Simulation summary

Task: estimate the DFT-PBEsol result for AlMn<sub>3</sub>V<sub>2</sub> in P4/mmm.
Answer: formation energy -0.30 eV atom⁻¹

Q: What does r2SCAN+D3(BJ) give for montroydite (HgO) in Pnma?
A: The theoretical lowest direct bandgap is 1.787 eV.

Q: What does DFT-r2SCAN give for orthorhombic tungsten diphosphide (+2.4% shear deformation between [100] and [001])?
A: The mean density of states in a window of roughly ±0.2 eV centred on E<sub>F</sub> is 0.168 states/eV per atom, the E(ε) − E(0) is 4.382 meV/atom and the tangential stress is 3.941 GPa.

Task: estimate the MGGAC result for C<sub>5</sub>H<sub>4</sub>N<sub>2</sub>O<sub>3</sub>Se<sub>2</sub> in P-1.
Answer: theoretical bandgap energy 2.72 eV

Q: What does DFT-PBEsol give for Sb<sub>2</sub>Se<sub>6</sub>Sn<sub>3</sub> in P-31m?
A: The formation energy is -0.30 eV atom⁻¹.

Task: estimate the DFT-HSE06 result for AsKSeTe in R3m.
Answer: theoretical bandgap energy 1.32 eV

Q: What does PBEsol+SOC give for La<sub>3</sub>Mg<sub>4</sub>Y in P4/mmm (lattice fixed to that of Sr<sub>3</sub>Mg<sub>4</sub>Y)?
A: The mean density of states in a window of roughly ±0.2 eV centred on E<sub>F</sub> is 1.229 states/eV per atom.

Q: What does DFT-r2SCAN give for In<sub>7</sub>Ni<sub>4</sub>Rh<sub>2</sub>Sn in Pm?
A: The mean density of states in a window of roughly ±0.4 eV centred on E<sub>F</sub> is 0.620 states/eV per atom.

Q: What does r2SCAN-L give for NbS<sub>2</sub>Se<sub>2</sub>Sn in C2/m (+1.5% shear deformation between [010] and [001])?
A: The theoretical bandgap energy is 0.00 eV.

Q: What does optB86b-vdW give for I<sub>6</sub>MnRb<sub>2</sub> in Fm-3m (lattice fixed to that of K<sub>2</sub>MnI<sub>6</sub>)?
A: The magnetization M is 0.35 μB per atom.

Q: What does DFT-r2SCAN give for TaVIr2 in I4/mmm?
A: The average volume per atom is 14.9 A^3/atom.

In the lab, ZnTe (F-43m) shows a shear modulus of 23.5 GPa and a Young's modulus of 61.1 GPa.
Task: estimate the DFT-r2SCAN result for zinc telluride (ZnTe) in P6<sub>4</sub>22.
Answer: polycrystalline shear modulus in the Voigt-Reuss-Hill approximation 30.84 GPa, aggregate Young's modulus Y (VRH) 77.79 GPa, stiffness matrix element C11 91.87 GPa, stiffness matrix element C12 29.88 GPa and stiffness matrix element C13 37.12 GPa

Task: estimate the DFT-HSE06 result for lithium cyanide (LiCN) in Pnma.
Answer: average electron effective mass 1.33 m0

Q: What does DFT-r2SCAN give for CdMg2ZnS4 in P3m1 (P3m1 order with 10% unlike pairs)?
A: The theoretical bandgap energy is 2.14 eV.

Q: What does DFT-r2SCAN give for AsInSeZn in R3m ((0001) plane strained biaxially by +1.5%)?
A: The strong-absorption onset (α = 10 μm⁻¹) is 2.170 eV, the R(589 nm) is 29.63 %, the real part of the complex refractive index at 589 nm is 3.325, the imaginary refractive index (589 nm) is 0.443, the real part of the complex refractive index at 193 nm is 1.848 and the imaginary refractive index (193 nm) is 2.092.

Task: estimate the DFT-PBEsol result for AgScSe<sub>2</sub> in P-3m1 ((10-10) plane strained biaxially by +2.25%).
Answer: average volume per atom 21.3 A^3/atom

Task: estimate the rev-vdW-DF2 result for NbSe<sub>2</sub>Te<sub>2</sub>W in P3m1 ((0001) plane strained biaxially by -0.5%) (remark: doubtful: the average over energy may be far from the value at the Fermi level itself, and can even change the other way).
Answer: mean density of states in a window of roughly ±0.4 eV centred on E<sub>F</sub> 0.509 states/eV per atom

Task: estimate the HSE12 result for Hg2Cd3Se4Te in Imm2 (-1% biaxial strain in the (100) plane).
Answer: theoretical lowest direct bandgap 0.832 eV

Q: What does HSE12 give for NaScTe<sub>2</sub> in R-3m?
A: The theoretical lowest direct bandgap is 2.470 eV and the directional harmonic mean hole mass ⟨1/m<sub>h</sub>*⟩⁻¹ is 0.295 m0.

Task: estimate the SevenNet-l3i5 (machine-learned potential) result for NbPS<sub>2</sub>Sr in P4/mmm.
Answer: formation energy -1.06 eV atom⁻¹

Task: estimate the DFT-r2SCAN result for Ag<sub>3</sub>AsCd<sub>2</sub>O<sub>6</sub> in C2/m.
Answer: average volume per atom 14.1 A^3/atom

Q: What does DFT-HSE06 give for CoMoRu<sub>3</sub>Ti<sub>3</sub> in P4mm ((100) plane strained biaxially by +3%) (remark: doubtful)?
A: The average volume per atom is 14.7 A^3/atom.

Q: What does DFT-HSE06 give for ordered Zr<sub>0.5</sub>Ti<sub>2.5</sub>GaO in Amm2?
A: The formation energy is -1.38 eV atom⁻¹.

Q: What does DFT-PBEsol give for CrCs<sub>3</sub>O<sub>8</sub> in I-42m?
A: The R(589 nm) is 13.41 %, the real part of the complex refractive index at 589 nm is 2.154, the imaginary refractive index (589 nm) is 0.056, the real part of the complex refractive index at 193 nm is 1.764 and the imaginary refractive index (193 nm) is 0.476.